Calculated properties

With one-shot HSE06 on r2SCAN+rVV10 orbitals and geometries, we obtain for an m-Hf0.5Zr0.5O2 (011) slab in vacuum (P21/c, 8 cation layers) (Hf and Zr in alternate planes, with 1 NH3 taken up on each face per 38 Å² cell) (remark: not checked against measurements) a surface energy (mean of both faces, relative to the crystal and free NH3 at 0 K) of 0.86 J m⁻², an excess energy over the bulk monoclinic (P21/c) polymorph and free NH3 molecules at 0 K of 251.3 meV per cation and an energy of adsorption on the initially bare film, per NH3 (negative when energetically favoured) of -1.619 eV.